{"compound": "WGeSi", "space_group": "I4mm", "system": "(110) surface, 11.5 Å film", "method": "rev-vdW-DF2", "remark": "doubtful: it includes the strain energy of another functional's geometry", "surface energy [J/m2]": 2.2}
{"compound": "WRuO4", "space_group": "Cmmm, no. 65", "method": "GGA-PBEsol", "volume [Å³/atom]": 11}